{"formula": "Mg15Hf48ZnN16", "sg": "Fmm2, No. 42", "xc": "r2SCAN meta-GGA", "E_f [eV per atom]": -0.75}